According to DD-r2SCAN, Sc at an interstitial site in Si-I (energetically preferred configuration in each charge state) (remark: the spin is unsure) has an isotropic elastic dipole in charge state 0 (positive for lattice expansion) of 7.0 eV.